Computed values

GGA-PBE predicts that AgSbAsI in Pmc21, No. 26 has a formation energy of 0.2 eV atom⁻¹. GGA-PBE predicts that Mn2Sb (dimanganese antimonide) in P-62m, No. 189 has a formation energy of 0.2 eV atom⁻¹. In the lab, Mn2Sb (P4/nmm) shows a formation enthalpy of -7.8 kcal/mol (298 K). rSCAN predicts that CoNiZnSn in P4mm, No. 99 (remark: doubtful: it includes the strain energy of another functional's geometry) has a formation energy of 0.0 eV atom⁻¹. GGA-PBE predicts that Ge2SbGaTe5 in P3m1, No. 156 (remark: doubtful: it includes the strain energy of another functional's geometry) has a formation energy of -0.1 eV atom⁻¹. PBE+D3(BJ) gives La5Sn3 in P63/mcm, No. 193 a formation energy of -0.7 eV atom⁻¹. SevenNet-0+D3(BJ) (machine-learned potential) predicts that ZrTiN2Cl2 in Pmm2, No. 25 has a formation energy of -1.7 eV atom⁻¹. r2SCAN+D3(BJ) gives In5AlN4P2 in Cm (remark: doubtful: it includes the strain energy of another functional's geometry) a formation energy of -0.2 eV atom⁻¹. GGA-PBEsol gives PdFe in Pm-3m, No. 221 (remark: not the ground state) a formation energy of 0.1 eV atom⁻¹. optB86b-vdW gives Sn4S2SeTe in Pm, No. 6 a formation energy of -0.5 eV atom⁻¹. GGA-PBE gives NiMo2 in P-3m1, No. 164 (remark: doubtful: it includes the strain energy of another functional's geometry) a formation energy of 0.3 eV atom⁻¹. DFT-LDA predicts that W3VSi8 in P2/m, No. 10 (remark: doubtful: it includes the strain energy of another functional's geometry) has a formation energy of -0.5 eV atom⁻¹. WC predicts that Li2Co3BiO8 in R-3m, No. 166 (remark: doubtful: it includes the strain energy of another functional's geometry) has a formation energy of -1.3 eV atom⁻¹. GGA-PBEsol predicts that AgCo in P-6m2, No. 187 has a formation energy of 0.5 eV atom⁻¹. GGA-PBEsol gives Ti3V3GeSi2 in P-6, No. 174 a formation energy of -0.6 eV atom⁻¹. GGA-PBE gives Ga2Al2PN3 in Amm2, No. 38 (Ama2 atomic arrangement) a formation energy of -0.6 eV atom⁻¹. TPSS gives B20 ruthenium monosilicide (remark: doubtful: it includes the strain energy of another functional's geometry) a formation energy of -0.7 eV atom⁻¹. In experiments on RuSi (phase not stated), the formation enthalpy is -84.5 kJ/mol (298 K). SCAN predicts that Mo4Se5Te3 in P3m1 (remark: doubtful: it includes the strain energy of another functional's geometry) has a formation energy of -0.5 eV atom⁻¹. WC gives Al2InGaO6 in P-3m1, No. 164 (remark: doubtful: it includes the strain energy of another functional's geometry) a formation energy of -2.4 eV atom⁻¹. GGA-PBEsol predicts that W2MoSi6 in C222, No. 21 has a formation energy of -0.4 eV atom⁻¹. WC predicts that NbC (niobium carbide) in P63mc, No. 186 (remark: doubtful: it includes the strain energy of another functional's geometry) has a formation energy of -0.1 eV atom⁻¹. When NbC (cubic face-centered, Fm-3m) is measured, the formation enthalpy is -33.7 kcal/mol. PBE+D4 predicts that LaLuAl2O6 in I-42m, No. 121 (remark: doubtful: it includes the strain energy of another functional's geometry) has a formation energy of -3.3 eV atom⁻¹. PBE+U gives Sr2Hg3Mn7O14 in C2/m a formation energy of -1.8 eV atom⁻¹. PBE+D3(BJ) gives Bi4O3S3 in C2 a formation energy of -0.8 eV atom⁻¹. SCAN predicts that BiInN2 in R-3m, No. 166 (remark: doubtful: it includes the strain energy of another functional's geometry) has a formation energy of 0.6 eV atom⁻¹. GGA-PBEsol predicts that Zn5S3SeTe in Imm2 has a formation energy of -0.7 eV atom⁻¹. WC predicts that LiRhZn2 in Fm-3m, No. 225 has a formation energy of -0.4 eV atom⁻¹. GGA-PBEsol predicts that rock-salt YN in Fm-3m has a formation energy of -1.9 eV atom⁻¹. Experimentally, it has a formation enthalpy of -71 kcal/mol (298 K). PBE+U gives Ag3Fe3MnO8 in R-3m, No. 166 a formation energy of -1.3 eV atom⁻¹. PBE+U predicts that CdCrO3 in Pnma, No. 62 has a formation energy of -1.8 eV atom⁻¹. DFT-LDA predicts that zinc-blende GeC in F-43m (remark: doubtful: it includes the strain energy of another functional's geometry) has a formation energy of 0.4 eV atom⁻¹. WC predicts that LaTaO4 (lanthanum tantalate) in Cmmm, No. 65 has a formation energy of -3.2 eV atom⁻¹. r2SCAN+rVV10 gives Li2TaNbO6 in C2/m a formation energy of -2.8 eV atom⁻¹.